Computed values

Calculations on monoclinic C14H16N2NiO6 (P2_1/c, monoclinic) with r2SCAN+rVV10 yield a number of electrons in occupied 2p states per N atom of 3.6, an occupied N 2p band center relative to the valence band maximum of -5.34 eV, a number of electrons in occupied 1s states per H atom of 0.6, an occupied H 1s band center relative to the valence band maximum of -6.65 eV, a number of electrons in occupied 3d states per Ni atom of 8.3 and an occupied Ni 3d band center relative to the valence band maximum of -1.54 eV.
With r2SCAN, we obtain for trigonal RbSbP2O8 (P-3, trigonal) a P–O nearest-neighbor distance of 1.48 angstrom, a Sb–O nearest-neighbor distance of 1.96 angstrom and a Rb–O nearest-neighbor distance of 3.02 angstrom.
With r2SCAN+U, we obtain for triclinic Cr3Sr2O8 (P-1, triclinic) a stiffness coefficient c44 of 27.1 GPa, a stiffness coefficient c55 of 59.5 GPa, a stiffness coefficient c66 of 59.6 GPa, a stiffness coefficient c14 of 1.4 GPa, a stiffness coefficient c15 of 7.5 GPa and a stiffness coefficient c16 of -10.3 GPa.
With r2SCAN+rVV10, we obtain for Cu2InTe2S (Cc) a ⟨q_Bader⟩(Cu) of 0.37 e, a ⟨q_Bader⟩(In) of 0.91 e, a ⟨q_Bader⟩(Te) of -0.41 e and a ⟨q_Bader⟩(S) of -0.83 e.
With r2SCAN, we obtain for triclinic Pd4Sr4O11 (P1, triclinic) a shear modulus G of 48.1 GPa, a modulus of elasticity in tension of 129 GPa, a Poisson ratio (ν) of 0.34, a theoretical density of 6.38 g cm⁻³, a bulk modulus (K) of 131 GPa and a universal anisotropic index of 0.91.
Calculations on hexagonal In3ZnPd2La3 (P-62m, hexagonal) with r2SCAN yield a DOS at E_F of 0.45 per eV per atom.
With r2SCAN, we obtain for monoclinic BiSc4Sb2Se (P2/m, monoclinic) a number of electrons in occupied 5s states per Sb atom of 1.6, a mean energy of the filled antimony 5s states measured from the Fermi level of -9.89 eV, a number of electrons in occupied 5p states per Sb atom of 4.0, a mean energy of the filled antimony 5p states measured from the Fermi level of -3.00 eV, a number of electrons in occupied 4p states per Se atom of 4.8 and a mean energy of the filled selenium 4p states measured from the Fermi level of -4.69 eV.
With r2SCAN, we obtain for monoclinic ZnHgAg2F6 (P2_1/c, monoclinic) a silver electric field gradient (V_zz) of -3.42 ×10²¹ V/m², a η of the EFG at Ag of 0.73, a zinc electric field gradient (V_zz) of -0.45 ×10²¹ V/m², a η of the EFG at Zn of 0.65, an absolute value of the nuclear quadrupole coupling constant of zinc of 1.34 MHz and a max. NQR freq. (Zn) of 0.375 MHz.
Calculations on monoclinic Ni2LaSb2 (C2/m, monoclinic) with r2SCAN yield a partial DOS of La 5d states at E_F per eV and La atom of 0.46, a partial DOS of La 4f states at E_F per eV and La atom of 0.11, a partial DOS of Ni 3d states at E_F per eV and Ni atom of 0.49, a partial DOS of Sb 5s states at E_F per eV and Sb atom of 0.025 and a partial DOS of Sb 5p states at E_F per eV and Sb atom of 0.25.
With r2SCAN, we obtain for hexagonal RhMgB (P6_222, hexagonal) a mean atomic volume of 12.4 Å3/atom.
With r2SCAN, we obtain for Ba3MgTiWO9 (P63mc) a mean atomic volume of 13.8 Å3/atom.
Calculations on hexagonal In3PtY3Si2 (P-62m, hexagonal) with r2SCAN yield a ⟨q_Bader⟩(Y) of 1.60 e, a ⟨q_Bader⟩(Pt) of -1.72 e, a ⟨q_Bader⟩(In) of 0.01 e and a ⟨q_Bader⟩(Si) of -1.56 e.